{"compound": "TiTe4(1 1 0)", "space_group": "P4/mcc", "system": "slab thickness = 9.1 Å", "method": "WC", "E_vac − E_F [eV]": 4.5}
{"compound": "Ir2Co", "system": "(110) film, about 9 Å thick ({100} on the underlying cubic axes), with Rh for the outermost Co", "method": "GGA-PBEsol", "E_vac − E_F [eV]": 5.5}
{"compound": "Pu(0 1 0)", "space_group": "Fddd", "system": "slab thickness = 4.1 Å", "method": "r²SCAN", "E_vac − E_F [eV]": 3.3}
{"compound": "VNiGe(0 1 0)", "space_group": "P21/m", "system": "slab thickness = 8.1 Å", "method": "r²SCAN", "E_vac − E_F [eV]": 4.7}
{"compound": "V3W3Mo2(1 0 0)", "space_group": "Immm", "system": "slab thickness = 7.7 Å", "method": "r²SCAN", "E_vac − E_F [eV]": 4.0}
{"compound": "hP6-WB2(10-10)", "system": "slab thickness = 5.0 Å", "method": "GGA-PBEsol", "E_vac − E_F [eV]": 4.5}
{"compound": "Ti7Nb3", "space_group": "C2/m", "system": "(110) surface, 13.0 Å film", "method": "r²SCAN", "E_vac − E_F [eV]": 3.9}
{"compound": "YAuCuIn", "system": "thin (110)-oriented layer, ≈10 Å thick, Au → Pt substitution at the outermost Au sites", "method": "MGGAC", "E_vac − E_F [eV]": 3.9}
{"compound": "ZrSnTeS3", "system": "P_S defect (site 1 of 3) in a sheet, sublattice concentration 1/18", "method": "GGA-PBEsol", "remark": "doubtful", "E_vac − E_F [eV]": 5.7}
{"compound": "Ca2NiCuSn4(0 1 0)", "space_group": "Amm2", "system": "slab thickness = 8.7 Å", "method": "HSE", "E_vac − E_F [eV]": 3.7}
{"compound": "Y5Sc4In4(1 0 1)", "space_group": "I4/m", "system": "slab thickness = 13.2 Å", "method": "vdW-DF3-opt1", "E_vac − E_F [eV]": 3.3}
{"compound": "Ca6AuAg(1 0 0)", "space_group": "I4/mmm", "system": "slab thickness = 10.4 Å", "method": "optB88-vdW", "E_vac − E_F [eV]": 3.0}
{"compound": "LaCo2P2(1 0 0)", "space_group": "P4/nmm", "system": "slab thickness = 8.0 Å", "method": "r²SCAN", "E_vac − E_F [eV]": 3.8}
{"compound": "Sc2RhGa3", "space_group": "P63/mmc", "system": "(10-10) surface, 9.1 Å film", "method": "r²SCAN", "E_vac − E_F [eV]": 3.5}
{"compound": "Ir2NiO6(1 0 1)", "space_group": "P42/mnm", "system": "slab thickness = 8.0 Å", "method": "GGA-PBEsol", "E_vac − E_F [eV]": 6.1}
{"compound": "Nb2WMo8(0 0 1)", "space_group": "C2/m", "system": "slab thickness = 6.8 Å", "method": "HSE", "E_vac − E_F [eV]": 3.6}
{"compound": "Sc3RuAl3Sn2(10-10)", "space_group": "P-62m", "system": "slab thickness = 12.0 Å", "method": "GGA-PBEsol", "E_vac − E_F [eV]": 3.6}
{"compound": "LaTi2Ga4(1 0 0)", "space_group": "I4/mmm", "system": "slab thickness = 10.3 Å", "method": "GGA-PBEsol", "E_vac − E_F [eV]": 4.3}
{"compound": "Sc4CS3", "space_group": "I4/mmm", "system": "(100) surface, 5.0 Å film", "method": "HISS", "E_vac − E_F [eV]": 2.7}
{"compound": "Sc2RuIn(1 1 0)", "space_group": "P4/mmm", "system": "slab thickness = 6.9 Å", "method": "r²SCAN", "E_vac − E_F [eV]": 4.1}
{"compound": "Nb2Sn(0 0 1)", "space_group": "I4/mmm", "system": "slab thickness = 9.1 Å", "method": "HSE", "E_vac − E_F [eV]": 3.5}
{"compound": "Ba4InO(0 0 1)", "space_group": "I41/a", "system": "slab thickness = 13.5 Å", "method": "HSE", "E_vac − E_F [eV]": 2.0}
{"compound": "Ti2RuCoSi2(1 0 0)", "space_group": "Pmn21", "system": "slab thickness = 5.7 Å", "method": "BEEF-vdW", "E_vac − E_F [eV]": 4.7}
{"compound": "La5P4S", "space_group": "I4/mmm", "system": "(100) surface, 8.4 Å film", "method": "r2SCAN+SOC", "E_vac − E_F [eV]": 2.6}
{"compound": "WRu5(10-10)", "space_group": "P-62m", "system": "slab thickness = 4.1 Å", "method": "r²SCAN", "E_vac − E_F [eV]": 4.5}
{"compound": "PdBr3", "space_group": "C2/m", "system": "sheet, 1 layer", "method": "rVV10", "E_vac − E_F [eV]": 5.9}
{"compound": "RhZn2Ga", "space_group": "P63/mmc", "system": "(0001) surface, 11.9 Å film", "method": "LDA", "E_vac − E_F [eV]": 4.5}
{"compound": "Co2AgAl3(1 1 0)", "space_group": "P4/mmm", "system": "slab thickness = 4.0 Å", "method": "PBEsol+SOC", "E_vac − E_F [eV]": 4.7}
{"compound": "Nb8W(1 1 0)", "space_group": "I4/mmm", "system": "slab thickness = 6.9 Å", "method": "GAM", "E_vac − E_F [eV]": 4.4}
{"compound": "Ag2Sn3Se8(1 0 0)", "space_group": "C2/m", "system": "slab thickness = 12.5 Å", "method": "GGA-PBEsol", "E_vac − E_F [eV]": 5.6}
{"compound": "MgAg2Cu", "system": "thin (110)-oriented layer, ≈11 Å thick, Ag → Cd substitution at the outermost Ag sites", "method": "GGA-PBEsol", "remark": "doubtful", "E_vac − E_F [eV]": 4.3}
{"compound": "Pd4CuIn(1 0 0)", "space_group": "C2/m", "system": "slab thickness = 12.5 Å", "method": "GGA-PBEsol", "E_vac − E_F [eV]": 4.6}